| crystal | symmetry | case | lab value | functional | remark | result |
|---|---|---|---|---|---|---|
| hexagonal SrCuAs | #194 | (11-20) facet, 6.3 Å thin film | - | DFT (r2SCAN) | - | computed lowest direct bandgap 0.454 eV |
| C40 TiSi2 | - | - | TiSi2 (face-centred orthorhombic, Fddd): band gap 0 eV (a metal, no gap) | r2SCAN-L | - | computed E_g 0.00 eV |
| tetragonal ordered Mg1.5Zn0.5In | #123 | neutral Mg antisite on the In site, 24-atom simulation cell, with respect to the elemental phases | - | hybrid DFT (HSE06) | doubtful: it includes the strain energy of another functional's geometry | formation enthalpy 0.09 eV |
| tetragonal W4Pt4AgAu3 | #107 | - | - | DFT (r2SCAN) | - | E_form -0.12 eV atom⁻¹ |